Bi₂Sb₂S₃Te₃ (Cm), tin-on-bismuth substitution (next to 6 S), 1 out of 6 | MACE-MPA-0+D3(BJ) (machine-learned potential) | substitution energy E_sub -0.04 eV
CuAuSn, slab cut parallel to the (001) plane, thickness ≈ 13 Å, In substituted for the outermost Sn | GGA-PBE | work function Φ 4.21 eV
InAl₂As₃(112̄0) surface (P3m1), 6.2 Å thin film | HSE06@PBE | theoretical smallest valence-to-conduction band gap at the same k-point 1.252 eV
Ga₂AlP₃(010) surface (Imm2), 11.7 Å thin film | GGA-PBE | electron affinity χ 4.31 eV